Calculated properties

We ran r2SCAN+U on CoCr₃O₁₂Y₄ (space group P1̄) and found that its rms displacement along one axis at 298 K (Y) is 0.063 Å, its rms displacement along one axis at 298 K (Co) is 0.051 Å, its rms displacement along one axis at 298 K (Cr) is 0.053 Å and its rms displacement along one axis at 298 K (O) is 0.070 Å.
We ran r2SCAN+U on Ge₂KO₉V₃ (space group P6₃/mmc) and found that its rms displacement along one axis at 298 K (K) is 0.163 Å, its rms displacement along one axis at 298 K (Ge) is 0.065 Å, its rms displacement along one axis at 298 K (V) is 0.072 Å and its rms displacement along one axis at 298 K (O) is 0.104 Å.
When AlCrNiO₄ (space group P4₁22) is calculated with r2SCAN+U, the rms displacement along one axis at 298 K (Ni) is 0.060 Å, the rms displacement along one axis at 298 K (Al) is 0.057 Å, the rms displacement along one axis at 298 K (Cr) is 0.053 Å and the rms displacement along one axis at 298 K (O) is 0.064 Å.
We ran r²SCAN on Ru₅Si₃ (space group Pbam) and found that its rms displacement along one axis at 298 K (Ru) is 0.063 Å and its rms displacement along one axis at 298 K (Si) is 0.078 Å.